## HgZnPb<sub>2</sub>Bi<sub>4</sub> (I-4, #82), at the lattice parameters of HgZnSn<sub>2</sub>Bi<sub>4</sub>
HSE06 results
computed band gap E<sub>g</sub>: 0.00 eV